First-principles data

Calculations on the (11-20) surface plane of Al2Cu3Ag (space group P3m1) (5.5 Å film) with r2SCAN (remark: doubtful: the cells may differ in a second way, such as a distortion that only some of them made, so their differences needn't come from the stated change) yield a WF of 4.27 eV.
Calculations on the (1 0 0) surface plane of Zn2BaSb2 (space group P4/nmm) (12.6 Å film) with r2SCAN (remark: doubtful) yield a DOS near E_F (about ±0.2 eV) of 0.340 states/eV per atom.
Calculations on the (010) surface of Cd3SeTe2 (space group Cc) (20.2 Å film) with MACE-MPA-0+D3(BJ) (machine-learned potential) yield a specific surface energy of 0.37 J m-2.
With HSE06, we obtain for BiZr2La2Sb (space group Fmm2) a computed electronic band gap of 0.00 eV.
With PET-OMat-S (machine-learned potential), we obtain for Sr substituting for La in La3BiO6 (space group R-3) (1 in 12) a substitution energy E_sub of 2.49 eV.
Calculations on a substitutional manganese impurity at the vanadium site (Mn_V) in Pd3V (space group Pm-3m) (1 in 8) with PBEsol yield a DOS near E_F (about ±0.4 eV) of 0.914 states/eV per atom, a DOS spin polarization near E_F of 64.76 %, a net μ_spin per cell of 11.38 Bohr magnetons and a maximum local spin moment of 3.949 Bohr magnetons.
With HSE06, we obtain for the (1 0 0) surface plane of Zn3Pd (space group I4/mmm) (9.4 Å film) (remark: doubtful: it includes the strain energy of another functional's geometry) a specific surface energy of 1.14 J m-2.
Calculations on the (1 1 0) surface plane of TlHg (space group Pm-3m) (8.0 Å film) with HSE03+SOC (remark: doubtful) yield a WF of 3.94 eV.
With LDA, we obtain for a substitutional nitrogen impurity at the oxygen site (N_O) (site 2 of 2) in a sheet of MoO2Cl2 (25% N) a WF of 7.80 eV.
With HSE06, we obtain for Hf substituting for Zr in ZrAuIn (space group P63mc) (1 in 12) (remark: doubtful: it includes the strain energy of another functional's geometry) a substitution energy E_sub of 0.34 eV.
With PBEsol, we obtain for the (0 1 0) surface plane of RuMo2Nb3 (space group Cmmm) (13.5 Å film) (remark: doubtful) a DOS near E_F (about ±0.2 eV) of 0.722 states/eV per atom.
Calculations on the (0 1 0) surface plane of InHgCuTe3 (space group Cm) (4.4 Å film) with HSE06 yield an E_vac − E_VBM of 5.31 eV.